Simulation summary

compound  symmetry  method  remark  B$_{0}$ [GPa]  experiment
orthorhombic Co-Pt-Ni compound Co$_{2}$Pt$_{6}$Ni  Fmmm  DFT (PBEsol)  -  265  -
monoclinic Fe-Pt-Ga compound FePt$_{3}$Ga  C2/c  SevenNet-0 (machine-learned potential)  -  196  -
hexagonal scandium hafnium manganese telluride (Sc$_{3}$Hf$_{3}$MnTe$_{2}$)  P$\bar{6}$2m  rVV10  -  85  -
orthorhombic LaNi$_{2}$SbN  Cmcm  DFT (r2SCAN)  -  127  -
orthorhombic Al$_{4}$ZrSiO$_{10}$  Amm2  rigid-ion Morse (force field)  -  210  -
Au6CuIn2  P42/mnm  DFT (PBEsol)  -  140  -
monoclinic tantalum nickel silicide (Ta$_{2}$NiSi$_{2}$)  C2/m  MACE-MPA-0 (machine-learned potential)  -  237  -
monoclinic CoIrSb$_{2}$P$_{2}$  Pc  PET-OMat-S+D3(BJ) (machine-learned potential)  -  148  -
monoclinic ZnAlPS  Cm  PET-OMat-S (machine-learned potential)  -  74  -
tetragonal Y-Cu-Zn-Ag compound Y$_{6}$Cu$_{2}$ZnAg$_{3}$  I4mm  PET-OMAD-S (machine-learned potential)  -  69  -
tetragonal ordered Mg$_{0.5}$Cd$_{0.25}$Hg$_{0.25}$Se  I$\bar{4}$  DFT (PBEsol)  -  49  -
monoclinic ordered Cd$_{0.75}$Zn$_{0.25}$Te$_{0.25}$Se$_{0.75}$  Cm  DFT (PBEsol)  -  52  -
RbHgBr3  C2/m  PET-OMat-S (machine-learned potential)  -  7  -
Zr4Mo4Si3Ge  Pm  DFT (PBEsol)  -  189  -
orthorhombic Rh-Pt compound RhPt$_{3}$  Fmmm  MACE-MPA-0 (machine-learned potential)  -  247  -
Zr2TiV6Mn3  Immm  DFT (PBEsol)  -  180  -
orthorhombic Pd-Au-In-Bi compound Pd$_{10}$Au$_{2}$In$_{3}$Bi  Pmmm  PET-OMAD-S (machine-learned potential)  -  154  -
tetragonal Zr-Ag compound Zr$_{2}$Ag$_{3}$  P4/nmm  PET-OMat-S (machine-learned potential)  -  104  -
ZnIn2Se4  P-42m  PET-OMat-S (machine-learned potential)  -  34  -
rhombohedral ordered Mg$_{1.5}$Zn$_{0.5}$Pt$_{3}$Si  R3m  DFT (PBEsol)  -  170  -
monoclinic InAlTe$_{2}$S  Cm  MACE-MPA-0+D3(BJ) (machine-learned potential)  -  25  -
orthorhombic scandium hafnium palladium germanide (Sc$_{2}$HfPd$_{3}$Ge$_{3}$)  Amm2  DFT (PBEsol)  -  146  -
monoclinic Sn$_{3}$Ge$_{3}$Si$_{5}$C  Cm  PET-OMat-S (machine-learned potential)  -  67  -
orthorhombic scandium tungsten oxide (ScWO$_{4}$)  Cmmm  DFT (PBEsol)  -  214  -
MgMnZn6  Amm2  PET-OMat-S (machine-learned potential)  doubtful: it relaxed to a cell whose proportions differ from the given one's by over 8%  67  -
rhombohedral ZnCN$_{2}$ (zinc cyanamide)  R$\bar{3}$m  PET-MAD-S 1.6+D3(BJ) (machine-learned potential)  -  122  -
rhombohedral ordered Ga$_{0.75}$Al$_{0.25}$P$_{0.75}$Sb$_{0.25}$  R3m  DFT (PBEsol)  -  72  -
trigonal calcium lead bromide (Ca$_{2}$PbBr$_{6}$)  P$\bar{3}$1m  DFT (PBEsol)  -  27  -
MgSiPAs  Cc  DFT (PBEsol)  -  69  -
monoclinic Ti-Nb-Ni compound Ti$_{4}$Nb$_{2}$Ni$_{9}$  Cm  PET-OMat-S (machine-learned potential)  -  168  -
tetragonal cesium copper manganese chloride (Cs$_{2}$CuMnCl$_{6}$)  I4/mmm  SevenNet-0 (machine-learned potential)  -  16  -
rocksalt vanadium nitride  Fm$\bar{3}$m  GFN1-xTB (tight binding)  -  159  VN (B1, Fm-3m): bulk modulus 268 GPa (film on MgO substrate, may not reflect bulk value)